{"formula": "Σ13 (510)[001] symmetric tilt grain boundary in bcc Ta", "xc": "r²SCAN + Landauer transport", "remark": "this method missed its lab check", "ASR (area-specific resistance) [fΩ m²]": 0.514, "⟨R⟩, average electron reflection probability [%]": 47.6, "Landauer–Büttiker conductance per unit area [×10¹⁵ S/m²]": 0.9269}
{"formula": "gaseous MoCl3(OEt)⁻", "case": "quartet, anion of: trichloro(ethoxo)molybdenum", "xc": "B2GP-PLYP-D3(BJ)//ωB97X-D3(BJ)", "remark": "the doublet is spin-contaminated, so the true gap may differ much", "electronic energy of the S = 1/2 state relative to the S = 3/2 state [eV]": 0.54}
{"formula": "Si(100)-(2×1), with one Cl on each dimer atom", "case": "C atom (in CH3; bonded to 3 H, and to Si of the surface) of reacted GaMe3 (split into C2H6ClGa (with Cl from the slab, with no bond to the surface) and CH3 (on Si)), coverage 0.85 per nm²", "xc": "PBEsol ΔSCF on r²SCAN+rVV10 geometries", "remark": "its lab check passed, but had no case like this; other products may be lower", "C 1s core ionization energy (relative to the vacuum level of the surface with no adsorbate, calibrated using one experimental peak) [eV]": 289.28}
{"formula": "(0001)-oriented wurtzite-phase ZnO, surface-hydroxylated to 5.6 bridging OH groups/nm²", "case": "surface O atom (bonded to 2 H and Zn; donating 2 H bonds to O; 0.6 Å above the adsorbate-free surface's top heavy atom) beside reacted EtOH (split into C2H5O (on Zn) and H (on O)), adsorbed at an areal density of 0.92/nm²", "xc": "HSE06 ΔSCF on r²SCAN+rVV10 geometries", "remark": "the slab has an unscreened polarization field; the slab's own field lowers the top's lines by roughly 0.2 eV against the substrate's; other products may be lower", "O 1s core ionization energy (relative to the vacuum level of the surface with no adsorbate, calibrated using one experimental peak) [eV]": 535.43, "oxygen 1s core-electron binding energy shift (ΔCEBE) from the same level in the substrate [eV]": 2.32}
{"formula": "H-transfer step from adsorbed HCOOH to the Ru(0001) surface, HCOOH* → HCOO* + H*", "xc": "r²SCAN+rVV10//rev-vdW-DF2", "remark": "not checked against measurements", "energy change of the surface reaction, each species adsorbed on its own [eV]": -1.23}
{"formula": "(101) face of alpha-cristobalite (SiO2) bearing 4.9 silicon-bonded CH3 groups per square nanometer", "case": "surface C atom (bonded to 3 H, and to C of the adsorbate; 1.0 Å above the adsorbate-free surface's top heavy atom) beside reacted hexafluorobutadiene (turned into C5H3F6 (with CH3 from the slab, on Si)), adsorbed at an areal density of 0.61/nm²", "xc": "r²SCAN+rVV10", "remark": "other products may be lower", "d_C-H [Å]": 1.09, "length of the C–C bond to the adsorbate [Å]": 1.50}
{"formula": "gaseous Mo(iPrCp)2", "case": "name: bis(isopropylcyclopentadienyl)molybdenum", "xc": "r²SCAN-D4//ωB97X-D3(BJ)", "vertical ionization energy [eV]": 5.71, "adiabatic ionization potential [eV]": 5.61}
{"formula": "gaseous WF2⁻", "case": "quartet, anion of: tungsten difluoride", "xc": "ωB97X-D3(BJ)", "remark": "a ground state's spin is unsure", "ZPVE [eV]": 0.080}
{"formula": "β-trisilicon tetranitride", "sg": "No. 176", "case": "carbon interstitial (C_i), Cs geometry, charge q = -1", "xc": "PBEsol at r²SCAN's lattice", "d(C–N) at the defect [Å]": 1.459}
{"formula": "Cu3Sn", "sg": "No. 194", "xc": "DFT (r2SCAN)", "remark": "not checked against measurements", "spin-summed Fermi surface area [Å⁻²]": 31.0, "Fermi velocity averaged over the Fermi surface [×10⁵ m/s]": 10.9, "density of states at the Fermi level [states/(eV atom)]": 0.250}
{"formula": "initially bare C-type (bixbyite) In2O3(111) after HCl adsorption to a surface coverage of 6.8 per square nanometer", "case": "surface area of 1.78 nm² per cell", "xc": "r²SCAN+rVV10", "remark": "a rebuilt layer, which a real surface needn't reach", "mean Bader charge of added H bonded to 1 O [e]": 0.61, "average H-O distance for added H with 1 bonded O neighbors [Å]": 0.980}
{"formula": "Ga2O3 in the amorphous phase", "case": "O atom (bonded to 3 Ga; 3.09 Å from the defect) (the lower in shift of 2 such) at an O vacancy (charge +2; the missing O was bonded to 3 Ga; nearest metals Ga at 2.6 Å, Ga at 2.8 Å, Ga at 2.8 Å, Ga at 3.0 Å and Ga at 3.2 Å)", "xc": "DFT (r2SCAN)", "remark": "not checked against measurements; a learned potential made the glass; without the cell's charged background, about 0.2 eV higher per unit of positive charge; with the core hole its sign may differ", "initial-state O 1s core-level shift (CLS) from the mean O binding energy in the defect-free film [eV]": 0.41, "initial-state chemical shift of the O 1s XPS binding energy from the same atom's defect-free value [eV]": 0.21}
{"formula": "amorphous In-Zn mixed oxide with a molar In-to-Zn ratio of 1:2", "case": "In atom (bonded to 5 O and 1 H; to 6 O without the defect; 1.94 Å from the defect) at interstitial H (charge -1; as H on metal; nearest metals In at 1.9 Å, In at 1.9 Å, In at 3.1 Å, Zn at 3.1 Å and Zn at 3.2 Å)", "xc": "LAK on r²SCAN geometries", "remark": "such values missed their lab check, which had only other elements; a learned potential made the glass; usually not the lowest form at this charge", "QCC C_Q for In-115 [MHz]": -293}
{"formula": "gas-phase dissociation SeHEt → SeEt + H", "xc": "B2GP-PLYP-D3(BJ)//ωB97X-D3(BJ)", "remark": "not checked against measurements", "BDE at 0 K [eV]": 3.11}
{"formula": "initially bare RuAl(110), after adsorbing 12.0 S per nm²", "case": "removal of one surface atom as Ru(g), 1.00 nm² cell", "xc": "rev-vdW-DF2//r²SCAN+rVV10", "remark": "not checked against measurements; a rebuilt layer, which a real surface needn't reach; an upper bound; r2SCAN+rVV10's magnetism here may be an artefact", "lowest removal energy found among the sites, with any ligands supplied by the surface [eV]": 7.20}
{"formula": "ferroelectric orthorhombic hafnium(IV) oxide", "case": "sodium interstitial (Na_i), using elemental reference phases for the atomic chemical potentials", "xc": "r²SCAN with HSE06 band edges", "remark": "a lower state may be missing; not checked against measurements", "formation energy ΔEf with the Fermi level at the center of the bandgap [eV]": 2.42, "thermodynamically stable charge state at EF = E_VBM + Eg/2 [e]": 1}
{"formula": "F_Si in IrSi(011) (Si-terminated, top-plane site)", "case": "axis convention b < a < c, F relaxes away from the substitutional site", "xc": "BEEF-vdW on rescaled rev-vdW-DF2 geometries", "remark": "the same calculation in rev-vdW-DF2 missed its lab check on pure metals; metastable, as a structure with a displaced host atom lies lower", "F_Si defect formation energy with chemical potentials fixed by gas-phase HF minus ½ H2 for F and the elemental solid for Si [eV]": 2.31, "segregation energy relative to the equivalent site 4.5 Å below the surface (negative if this site is favored) [eV]": -1.93}
{"formula": "nitrogen at the Σ11 (113)[1-10] symmetric tilt boundary of body-centered cubic Mo", "case": "one impurity atom per 0.99 nm²", "xc": "RPBE", "remark": "only its sign in r2SCAN was checked against measurements", "Rice-Wang change in work of separation per solute atom, solute left in its as-cleaved position (negative if embrittling) [eV]": 0.18}
{"formula": "the gas-phase dissociative ionization e⁻ + SOF → SO + F⁺ + 2 e⁻", "xc": "ωB97M-V//ωB97X-D3(BJ)", "remark": "not checked against measurements", "reaction threshold energy from thermochemistry at 0 K [eV]": 21.14}
{"formula": "oxygen vacancy (V_O) close to the interface between amorphous Al2O3 and amorphous InGaZnO4", "case": "in the amorphous InGaZnO4, 0.2 Å away from interface 1", "xc": "TASK", "remark": "one site in one model; the glass itself may hold the carrier; a lower structure may be missing; the same calculation in HSE06 missed its lab check", "Fermi level above the amorphous InGaZnO4 VBM at which charge states +2 and 0 have equal formation energy [eV]": 1.76}
{"formula": "Al(C2H5)Cl2* on Al/Rh-terminated RhAl(110)", "xc": "rev-vdW-DF2", "remark": "this method missed its lab check", "surface binding energy of the adsorbate, Eb (negative if bound) [eV]": -1.94, "energy of formation from Al(s), CH4(g), HCl(g) and H2(g) [eV]": -2.69}
{"formula": "the gas-phase dissociation HfCl(NH3) → Hf(NH3) + Cl", "xc": "ωB97M-V//ωB97X-D3(BJ)", "remark": "not checked against measurements", "BDE at 0 K [eV]": 5.62}
{"formula": "a-Al2O3 (7.2 OH/nm²)", "case": "MoO2Cl2 adsorbed on a full inhibitor layer of hexanethiol (bound by HexSH + OH* → C6H13S* + H2O; 4.5 per nm²), less one molecule per cell,, A = 1.11 nm², P = 10 Pa", "xc": "transition-state theory on rev-vdW-DF2//r²SCAN+rVV10", "remark": "not checked against measurements; one patch of a glass that a learned potential made; the slab has a lower form; with estimated vibrations", "log10 θ_mol,eq (fractional, non-reactive) at 400 °C": -10.4}
{"formula": "cubic gallium monoarsenide", "case": "complex formed by a missing arsenic atom and a silicon-for-gallium substitution (v_As–Si_Ga), net magnetization 0 μB (q = +2), 1 μB (q = +1), metastable geometry for q = +2", "xc": "hybrid DFT (HSE06)", "remark": "one charge is never the lowest (negative U); the pair isn't bound at some charges; one vibration describes it poorly; such values missed their lab check", "Huang–Rhys factor in charge state +2, starting from the geometry of charge state +1": 86, "effective harmonic phonon energy of the q = +2 potential energy curve in the +2/+1 configuration coordinate diagram [meV]": 11, "Huang–Rhys factor in charge state +1, starting from the geometry of charge state +2": 32, "effective harmonic phonon energy of the q = +1 potential energy curve in the +2/+1 configuration coordinate diagram [meV]": 11, "emission FWHM at 0 K for electron capture in charge state +2 [eV]": 0.09}